Compound	Space group	System	Functional	Density of states within about 0.4 eV of the Fermi level [states/eV per atom]
C2NbTa	C2/m	Mo on the Nb site, 12.5% Mo	GGA-PBEsol	0.339